Q: What does MS1 give for In2Al2NAs3 in Amm2, orthorhombic?
A: The DOS within ~0.4 eV of EF is 0.168 states/eV per atom.

Task: estimate the DFT (LDA) result for the (100) surface of BaHfWN4 in P21/m (10.8 Å film).
Answer: ionization energy 4.8 eV

Task: estimate the DFT-HSE06 result for a (100)-oriented CaMgTaN3 surface in P21/m, monoclinic (t_film = 11.5 Å).
Answer: calculated energy band gap 1.1 eV

Q: What does DFT-r2SCAN give for Cu substituting for Mg in antiperovskite MgCo3C in Pm-3m (25% Cu) (remark: doubtful: the cells may be in different spin or electronic states, so their differences needn't come from the stated change)?
A: The DOS within ~0.4 eV of EF is 0.788 states/eV per atom, the spin polarization P close to the Fermi level is -58.19 %, the M_tot per cell is 16.2 Bohr magnetons and the maximum spin magnetic moment on a single atom is 1.413 Bohr magnetons.

Q: What does AM05 give for a (11-20)-oriented Fe2Co2Ni surface in R3m, rhombohedral (t_film = 7.4 Å) (remark: doubtful: it includes the strain energy of another functional's geometry)?
A: The specific surface energy is 3.1 J/m².

Q: What does DFT-r2SCAN give for MgPt7Sb2P2 in C2/m?
A: The DOS within ~0.4 eV of EF is 0.369 states/eV per atom.

In the lab, undoped Ca2SnO4 (Pbam) shows a band gap of 5.05 eV.
Q: What does DFT-HSE06 give for rhodium substituting for tin in Ca2SnO4 in Pbam, orthorhombic (substitution level 1/4)?
A: The calculated max. energy gap near EF is 1.993 eV, the calculated energy separation between the highest filled and lowest empty states is 1.993 eV, the M_tot per cell is 1 Bohr magnetons and the maximum spin magnetic moment on a single atom is 0.661 Bohr magnetons.

Task: estimate the DFT-r2SCAN result for a two-dimensional (2D) nanosheet of BiSbTe2Se.
Answer: me* 0.12 m₀

Task: estimate the DFT-HSE06 result for a (010)-oriented Y5HfP6 surface in C2/m, monoclinic (t_film = 17.6 Å).
Answer: DOS within ~0.2 eV of EF 0.156 states/eV per atom

Task: estimate the DFT-PBEsol result for Hf3TiVN5 in R3m, rhombohedral.
Answer: DOS within ~0.4 eV of EF 0.461 states/eV per atom

Q: What does r2SCAN+SOC give for CaLaPdAu in F-43m, cubic?
A: The enthalpy of formation is -0.8 eV per atom.

Task: estimate the DFT-PBEsol result for BaAgI3 in C2/m, monoclinic.
Answer: K0 20 GPa

Q: What does r2SCAN+SOC give for a (11-20)-oriented V3Mo2 surface in R-3m, rhombohedral (t_film = 8.5 Å)?
A: The E_vac − EF is 4.7 eV.

Task: estimate the DFT (LDA) result for Cu2HfP2 in P-3m1, trigonal.
Answer: DOS within ~0.2 eV of EF 0.134 states/eV per atom

Q: What does DFT-HSE06 give for a (110)-oriented MgNbZn2 surface in P4/mmm, tetragonal (t_film = 8.3 Å)?
A: The calculated energy band gap is 0.0 eV.

Q: What does DFT-HSE06 give for a (110)-oriented inverse Heusler Mn2CoGa surface in F-43m, cubic (t_film = 4.0 Å) (remark: doubtful: it includes the strain energy of another functional's geometry)?
A: The specific surface energy is 0.7 J/m².

Q: What does DFT-r2SCAN give for a (110)-oriented PtNiGa surface in C2/m, monoclinic (t_film = 10.2 Å)?
A: The E_vac − EF is 4.9 eV.

Q: What does optB88-vdW give for tungsten substituting for vanadium in hexagonal VB2 (12.5% W-doped)?
A: The DOS within ~0.4 eV of EF is 0.408 states/eV per atom.

Q: What does DFT-PBEsol give for the (110) surface of ScRhCuAl in F-43m (6.5 Å film)?
A: The specific surface energy is 1.5 J/m².

Task: estimate the HSEsol result for a (010)-oriented PdAu6In2 surface in C2/m, monoclinic (t_film = 4.1 Å).
Answer: calculated energy band gap 0.0 eV

Task: estimate the DFT-PBEsol result for a neutral Zn vacancy (5-fold site) in Ca2Zn3Ga4Al in P-4m2 (40-atom cell).
Answer: DOS within ~0.4 eV of EF 0.322 states/eV per atom

Q: What does DFT (LDA) give for a (110)-oriented RbUAuSe3 surface in Cmcm, orthorhombic (t_film = 7.9 Å)?
A: The DOS within ~0.2 eV of EF is 1.373 states/eV per atom, the spin polarization P close to the Fermi level is 100 % and the maximum spin magnetic moment on a single atom is 1.847 Bohr magnetons.

Q: What does DFT-PBEsol give for a (11-20)-oriented CsNaHgF6 surface in P312, trigonal (t_film = 11.8 Å) (remark: doubtful: the gap is so narrow that the bands may be crossed or inverted)?
A: The calculated energy band gap is 0.1 eV.

Task: estimate the DFT-r2SCAN result for a (10-10)-oriented V2CrB6 surface in P6/mmm, hexagonal (t_film = 17.8 Å) (remark: doubtful).
Answer: net magnetization 0.1 Bohr magnetons per atom

Task: estimate the DFT-PBEsol result for Pd13B2 in P-1, triclinic.
Answer: DOS within ~0.4 eV of EF 1.027 states/eV per atom

Q: What does HSEsol give for a (010) film of BaZnP (about 12 Å thick (on the ordered crystal's own axes), with Hg for the outermost Zn)?
A: The calculated energy band gap is 0.6 eV.

Q: What does OFR2 give for Ta12IrRh3 in Fm-3, cubic (remark: doubtful: it includes the strain energy of another functional's geometry)?
A: The enthalpy of formation is -0.4 eV per atom.

Task: estimate the SevenNet-l3i5 (machine-learned potential) result for a neutral aluminum interstitial in VAl12 in Im-3, cubic (supercell size: 52 atoms, chemical potential limit: Al-rich).
Answer: formation energy E_f 1.6 eV

Q: What does DFT-HSE06 give for arsenic substituting for phosphorus in KGaPH in P3m1, trigonal (25% As-doped)?
A: The calculated max. energy gap near EF is 2.452 eV and the calculated energy separation between the highest filled and lowest empty states is 2.452 eV.

Task: estimate the AM05 result for a (10-10)-oriented La3Pt2In3 surface in P-62m, hexagonal (t_film = 13.5 Å).
Answer: E_vac − EF 2.4 eV

Q: What does DFT-r2SCAN give for a neutral Cd vacancy (next to 4 Te) in Cd4Zn3Se2Te5 in R3m (42-atom cell)?
A: The mean outward relaxation of the nearest neighbours around the defect is -0.307 Å and the maximum change in position of a host atom is 0.320 Å.

Q: What does DFT-PBEsol give for CaMg5AlGa in C2/c, monoclinic?
A: The mean interatomic distance between gallium and its 9 nearest neighbouring atoms is 2.917 Å and the mean interatomic distance between aluminum and its 9 nearest neighbouring atoms is 2.937 Å.